Computed values

Task: estimate the r2SCAN on r2SCAN+rVV10 geometries result for a surface O atom (bonded to H and 2 La, and to Mo of the adsorbate; donating an H bond to O; 0.3 Å below the adsorbate-free surface's top heavy atom) beside the adsorbed product of the step O-H* + MoO2Cl2 → O-MoO2Cl* + HCl on hydroxylated hexagonal La$_{2}$O$_{3}$(0001) (10.0 OH/nm²) (areal coverage of 0.83 per square nanometer) (remark: one of several forms of this termination; the surface is metastable, as it has a lower form; the product may have lower forms).
Answer: Bader charge of O (ground state) -1.34 e

Q: What does r2SCAN on r2SCAN+rVV10 geometries give for a surface O atom (bonded to H and Al, and to Al of the adsorbate; 0.2 Å below the adsorbate-free surface's top heavy atom) beside intact adsorbed AlHMe2 on a-Al$_{2}$O$_{3}$ with OH coverage of 7.2 nm⁻² (areal coverage of 0.90 per square nanometer) (remark: one small patch, and a learned potential made the glass; the surface is metastable, as it has a lower form; a bond of the surface opens)?
A: The Bader charge of O (ground state) is -1.57 e and the Bader charge of O (with the core hole, counting its charge) is -0.92 e.

Q: What does r2SCAN on r2SCAN+rVV10 geometries give for a surface O atom (bonded to H and 3 Mg, and to Al of the adsorbate; donating 2 H bonds to O; 0.3 Å above the adsorbate-free surface's top heavy atom) beside intact adsorbed AlMe2Cl on (111) facet of MgO, hydroxylated to 13.1 bridging OH per nm² (areal coverage of 1.09 per square nanometer)?
A: The Bader charge of O (ground state) is -1.55 e and the Bader charge of O (with the core hole, counting its charge) is -0.97 e.

Q: What does r2SCAN on r2SCAN+rVV10 geometries give for an O atom (bonded to C, and to 2 Mo of the surface; O-C 1.19 Å, O-surface Mo 2.36 to 2.58 Å) of intact adsorbed W(CO)6 on p(2×1)-O/Mo(110) (0.5 ML, threefold hollow) (areal coverage of 0.89 per square nanometer) (remark: at best metastable, as a reacted form is lower)?
A: The Bader charge of O (ground state) is -1.24 e, the Bader charge of O (with the core hole, counting its charge) is -0.80 e and the adsorbate's gain of Bader electrons with the core hole (which overstates the charge transfer) is 0.70.